Calculated properties

We ran CCSD(T)//PBE0-D3(BJ) on the gas-phase reaction InCl2(NEt2) → InHCl2 + EtN=CHMe (remark: not checked against measurements) and found that its heat of reaction at 298 K (ΔH, negative if exothermic) is 80.4 kJ mol⁻¹.
When the gas-phase reaction PH2(OEt) → PH3 + MeCHO is calculated with PBE0-D3(BJ) (remark: not checked against measurements), the heat of reaction at 298 K (ΔH, negative if exothermic) is 63.2 kJ mol⁻¹ and the reaction entropy change at 298 K, 1 bar is 160 J/(mol K).
When the formation of CpNiH and AlH$_2$(CH$_2$CHCH$_2$) from CpNi(allyl) and AlH$_3$ by gas-phase ligand exchange is calculated with CCSD(T)//ωB97X-D3(BJ) (remark: not checked against measurements; a large T1 diagnostic), the heat of reaction ΔH at 298 K is 146.3 kJ mol⁻¹.
We ran ωB97M(2)//PBE0-D3(BJ) on the gas-phase reaction SiI3OCH(CH2N(CH3)2)(CH3) → SiIOCH(CH2N(CH3)2)(CH3) + I2 (remark: not checked against measurements) and found that its ΔH$_{rxn}$ at 298 K is 213.6 kJ mol⁻¹.
We ran r²SCAN-D4//PBE0-D3(BJ) on the gas-phase reaction AlH3 → AlH + H2 (remark: not checked against measurements) and found that its heat of reaction at 298 K (ΔH, negative if exothermic) is 139.4 kJ mol⁻¹.
When MoO$_2$Cl$_2$ + SiCl$_2$ → MoO$_2$(SiCl$_3$)Cl (insertion, gas phase) is calculated with PBE0-D3(BJ)//ωB97X-D3(BJ) (remark: the same calculation in ωB97M-V missed its lab check on transition metals' reaction enthalpies; a species has a lower, rearranged form), the heat of reaction ΔH at 298 K is -128.2 kJ mol⁻¹.
We ran r²SCAN-D4//ωB97X-D3(BJ) on the gas-phase reaction MoCl5 + cyclo[OSiH2OSiH2OSiH2OSiH2] → Mo(OSiH2OSiH2OSiH2OSiH2Cl)Cl4 (second reactant: a molecular model of a siloxane ring of four Si; surface modeled: silica) (remark: not checked against measurements) and found that its heat of reaction ΔH at 298 K is -29.5 kJ mol⁻¹.
When the gas-phase reaction Al(iPr-amd)Cl2 → Al(iPr-amd)Cl + Cl (iPr-amd: N,N'-diisopropylacetamidinate) is calculated with optB88-vdW//PBE0-D3(BJ) (remark: not checked against measurements), the ΔH$_{rxn}$ at 298 K is 500.0 kJ mol⁻¹.
When the gas-phase reaction Hdmap → CH3CHCHN(CH3)CH3 + H2O (Hdmap: 1-dimethylamino-2-propanol) is calculated with optB88-vdW//PBE0-D3(BJ) (remark: not checked against measurements), the ΔH$_{rxn}$ at 298 K is 33.6 kJ mol⁻¹.
When the gas-phase reaction Al(CH3CH(CH2)CH3)2(acac) → Al(CH3CH(CH2)CH3)(acac)(CH3) + CH3CHCH2 (acac: acetylacetonate) is calculated with optB88-vdW//PBE0-D3(BJ) (remark: not checked against measurements), the ΔH$_{rxn}$ at 298 K is 73.2 kJ mol⁻¹.
We ran r²SCAN-D4//PBE0-D3(BJ) on the gas-phase reaction Al(CH3CH(CH2)CH3)2(EtCp) → Al(CH3CH(CH2)CH3)2 + EtCp (remark: not checked against measurements) and found that its ΔH$_{rxn}$ at 298 K is 314.3 kJ mol⁻¹.
We ran ωB97M-V//PBE0-D3(BJ) on the gas-phase reaction Ru(CH2CHCH2)2(cod) → Ru(cyclo[CH2CH2CHCHCH2CHCHCH])(CH2CHCH2) + CH3CHCH2 (cod: 1,5-cyclooctadiene) (remark: not checked against measurements) and found that its ΔH$_{rxn}$ at 298 K is 120.2 kJ mol⁻¹.
We ran r²SCAN-D4//PBE0-D3(BJ) on the gas-phase reaction GeEt4 + HF → GeEt3F + C2H6 and found that its heat of reaction at 298 K (ΔH, negative if exothermic) is -104.7 kJ mol⁻¹.
We ran optB88-vdW//PBE0-D3(BJ) on the gas-phase reaction Al(CH2CHCH2)I2 → Al(CH2CHCH)I + HI (remark: not checked against measurements) and found that its ΔH$_{rxn}$ at 298 K is 220.0 kJ mol⁻¹.
When the formation of NiH(acac) and AlH$_2$(acac) from Ni(acac)2 and AlH$_3$ by gas-phase ligand exchange (acac: acetylacetonate) is calculated with r²SCAN-D4//ωB97X-D3(BJ) (remark: not checked against measurements; a ground state's spin is unsure), the heat of reaction ΔH at 298 K is -90.7 kJ mol⁻¹.
When the gas-phase reaction SiCl3CH2CHCH2 → CH2CHCH2Cl + SiCl2 is calculated with r²SCAN-D4//PBE0-D3(BJ) (remark: not checked against measurements), the ΔH$_{rxn}$ at 298 K is 322.3 kJ mol⁻¹.
We ran CCSD(T)//PBE0-D3(BJ) on the gas-phase reaction In(OEt)3 + H2S → In(OEt)2(SH) + EtOH (remark: not checked against measurements) and found that its heat of reaction at 298 K (ΔH, negative if exothermic) is -58.2 kJ mol⁻¹.
When the gas-phase oxidative addition Pt(CH2CHCH2)2 + HI → PtH(CH2CHCH2)2I is calculated with PW6B95-D3(BJ)//ωB97X-D3(BJ) (remark: the same calculation in ωB97M-V missed its lab check on transition metals' reaction enthalpies; a species has a lower, rearranged form), the heat of reaction ΔH at 298 K is -21.9 kJ mol⁻¹.
When the protonolysis reaction MoCl$_5$ + HN(CH$_3$)$_2$ → Mo(N(CH$_3$)$_2$)Cl$_4$ + HCl in the gas phase is calculated with r²SCAN-D4//ωB97X-D3(BJ) (remark: the same calculation in ωB97M-V missed its lab check on transition metals' reaction enthalpies), the heat of reaction ΔH at 298 K is -37.5 kJ mol⁻¹.
When the gas-phase protolysis SiH(CH3)3 + CH3OH → SiH(CH3)2(OCH3) + CH4 is calculated with PW6B95-D3(BJ)//ωB97X-D3(BJ), the heat of reaction ΔH at 298 K is -107.1 kJ mol⁻¹.
When the gas-phase reaction Al(CH3CH2CH2CH2)(CH3)2 → Al(CH3)2 + CH3CH2CH2CH2 is calculated with r²SCAN-D4//PBE0-D3(BJ) (remark: not checked against measurements), the ΔH$_{rxn}$ at 298 K is 300.8 kJ mol⁻¹.
We ran optB88-vdW//PBE0-D3(BJ) on the gas-phase reaction Rh(CH2CHCH2)3 → Rh(CH2CHCH2)2 + CH2CHCH2 (remark: not checked against measurements) and found that its ΔH$_{rxn}$ at 298 K is 225.0 kJ mol⁻¹.
We ran ωB97M(2)//PBE0-D3(BJ) on the gas-phase reaction SnMe3(NHtBu) → SnMe3(NH2) + Me2C=CH2 (remark: not checked against measurements) and found that its heat of reaction at 298 K (ΔH, negative if exothermic) is 67.0 kJ mol⁻¹.
When the gas-phase reaction Cu(Me-amd) → CuH + CH3NC(CH3)NCH2 (Me-amd: N,N'-dimethylacetamidinate) is calculated with CCSD(T)//PBE0-D3(BJ) (remark: not checked against measurements), the ΔH$_{rxn}$ at 298 K is 170.3 kJ mol⁻¹.
We ran r²SCAN-D4//PBE0-D3(BJ) on the gas-phase reaction AlMe2(NEt2) → AlMe2(NHEt) + C2H4 (remark: not checked against measurements) and found that its heat of reaction at 298 K (ΔH, negative if exothermic) is 74.8 kJ mol⁻¹.
When the gas-phase reaction Si2H6 + HF → SiH2(SiH3)F + H2 is calculated with CCSD(T)//PBE0-D3(BJ), the heat of reaction at 298 K (ΔH, negative if exothermic) is -103.6 kJ mol⁻¹.
When the gas-phase reaction RhF5 → RhF4 + F is calculated with RPBE//PBE0-D3(BJ) (remark: not checked against measurements), the ΔH$_{rxn}$ at 298 K is 180.1 kJ mol⁻¹.
We ran CCSD(T)//PBE0-D3(BJ) on the gas-phase reaction Ge(OEt)4 → GeH(OEt)3 + MeCHO (remark: not checked against measurements) and found that its heat of reaction at 298 K (ΔH, negative if exothermic) is 111.5 kJ mol⁻¹.
When the gas-phase reaction EtCpH → EtCp + H (EtCpH: 1-ethylcyclopentadiene) is calculated with RPBE//PBE0-D3(BJ) (remark: not checked against measurements), the ΔH$_{rxn}$ at 298 K is 310.8 kJ mol⁻¹.
When the gas-phase reaction BH2OCH(CH2N(CH3)2)(CH3) → BH2OCH(CH2NCH3)(CH3) + CH3 is calculated with CCSD(T)//PBE0-D3(BJ) (remark: not checked against measurements), the ΔH$_{rxn}$ at 298 K is 313.1 kJ mol⁻¹.
We ran ωB97M(2)//PBE0-D3(BJ) on the gas-phase reaction TeH(NMe2) → Te + HNMe2 (remark: not checked against measurements; spin-orbit coupling is treated only roughly) and found that its heat of reaction at 298 K (ΔH, negative if exothermic) is 59.3 kJ mol⁻¹.
When the gas-phase reaction Bi(NMe2)3 + H2O → Bi(NMe2)2(OH) + HNMe2 is calculated with PBE0-D3(BJ) (remark: not checked against measurements), the heat of reaction at 298 K (ΔH, negative if exothermic) is -24.5 kJ mol⁻¹ and the reaction entropy change at 298 K, 1 bar is 33 J/(mol K).